rev-vdW-DF2 run on bare (110) surface of NiAl, ordered monolayer of the thiol C12H23F3S (R-SH → RS* + ½ H2, R = 12,12,12-trifluorododecyl), 3.46 molecules per square nanometre, with 2 in the computational cell (remark: not checked against measurements) finished: reaction energy per molecule (from the uncoated surface and the gas, negative if favourable) = -2.18 eV, reaction energy per area (from the uncoated surface and the gas, negative if favourable) = -7.6 eV/nm², work function of the uncoated surface = 4.89 eV
BEEF-vdW on rev-vdW-DF2 geometries run on clean Ag(111), ordered monolayer of the sulfonic acid C18H38O3S (R-SO3H → RSO3* + ½ H2, R = octadecyl), 3.47 molecules per square nanometre, with 1 in the computational cell (remark: not checked against measurements) finished: reaction energy per molecule (from the uncoated surface and the gas, negative if favourable) = -1.81 eV, work function of the uncoated surface = 4.68 eV
optB88-vdW on rev-vdW-DF2 geometries run on hydroxylated rutile SnO2(110), with 4.7 terminal OH and 4.7 bridging OH per nm², ordered monolayer of the silanetriol C8H20O3Si (O-H* + R-Si(OH)3 → O-Si(OH)2R* + H2O, R = octyl), 3.11 molecules per square nanometre, with 2 in the computational cell (remark: not checked against measurements; sensitive to the slab's thickness; the silanes aren't cross-linked) finished: reaction energy per molecule (from the uncoated surface and the gas, negative if favourable) = -1.40 eV
rev-vdW-DF2 run on bare rutile TiO2(110), ordered monolayer of the alcohol C18H38O (R-OH → RO* + H*, R = octadecyl, H* on a surface anion), 5.23 molecules per square nanometre, with 2 in the computational cell (remark: not checked against measurements; sensitive to the slab's thickness; not every molecule is bonded to the surface; protons moved, so the layer isn't quite the equation's product) finished: reaction energy per molecule (from the uncoated surface and the gas, negative if favourable) = -2.30 eV, reaction energy per area (from the uncoated surface and the gas, negative if favourable) = -12.0 eV/nm²
r2SCAN+rVV10 on rev-vdW-DF2 geometries run on clean Ta(110), ordered monolayer of the phosphonic acid C12H11O3P (R-PO(OH)2 → RPO3H* + ½ H2, R = biphenyl-4-yl), 5.21 molecules per square nanometre, with 2 in the computational cell (remark: not checked against measurements; a proton has passed between the heads, so the equation gives their average form) finished: reaction energy per molecule (from the uncoated surface and the gas, negative if favourable) = -3.43 eV
r2SCAN+rVV10 on rev-vdW-DF2 geometries run on bare Mo(110), ordered monolayer of the alcohol C10H5F17O (R-OH → RO* + ½ H2, R = 1H,1H,2H,2H-perfluorodecyl), 2.38 molecules per nm², 1 per cell (remark: not checked against measurements) finished: reaction energy per molecule (from the uncoated surface and the gas, negative if favourable) = -2.61 eV, work function of the uncoated surface = 4.76 eV
BEEF-vdW on rev-vdW-DF2 geometries run on clean Al(111), ordered monolayer of the thiol C8H18S (R-SH → RS* + ½ H2, R = octyl), 4.84 molecules per square nanometre, with 1 in the computational cell (remark: not checked against measurements; a thicker slab binds a little more weakly) finished: reaction energy per molecule (from the uncoated surface and the gas, negative if favourable) = -1.39 eV
optB88-vdW on rev-vdW-DF2 geometries run on bare RuAl(110), ordered monolayer of the amine C8H19N (R-NH2 → RNH2*, R = octyl), 3.99 molecules per nm², 1 per cell (remark: not checked against measurements; r2SCAN+rVV10's magnetism here may be an artefact) finished: reaction energy per molecule (from the uncoated surface and the gas, negative if favourable) = -1.88 eV
BEEF-vdW on rev-vdW-DF2 geometries run on clean W(110), ordered monolayer of the carboxylic acid C19H38O2 (R-COOH → RCOO* + ½ H2, R = octadecyl), 4.72 molecules per square nanometre, with 1 in the computational cell (remark: not checked against measurements; a carboxylate has bent over, and binds through its carbon too) finished: reaction energy per molecule (from the uncoated surface and the gas, negative if favourable) = -2.79 eV
r2SCAN+rVV10 on rev-vdW-DF2 geometries run on bare Nb(110), ordered monolayer of the thiol C18H38S (R-SH → RS* + ½ H2, R = octadecyl), 5.21 molecules per nm², 2 per cell (remark: not checked against measurements) finished: reaction energy per molecule (from the uncoated surface and the gas, negative if favourable) = -4.25 eV, work function of the uncoated surface = 4.67 eV
BEEF-vdW on rev-vdW-DF2 geometries run on bare tetragonal SrTiO3(001), SrO-ended, ordered monolayer of the sulfonic acid C4H10O3S (R-SO3H → RSO3* + H*, R = butyl, H* on a surface anion), 4.95 molecules per square nanometre, with 3 in the computational cell (remark: not checked against measurements) finished: reaction energy per molecule (from the uncoated surface and the gas, negative if favourable) = -2.39 eV
BEEF-vdW on rev-vdW-DF2 geometries run on bare (100) surface of TiN, ordered monolayer of the alcohol C10H5F17O (R-OH → RO* + ½ H2, R = 1H,1H,2H,2H-perfluorodecyl), 2.8 molecules per square nanometre, with 1 in the computational cell (remark: not checked against measurements) finished: reaction energy per molecule (from the uncoated surface and the gas, negative if favourable) = -1.97 eV, work function of the uncoated surface = 3.15 eV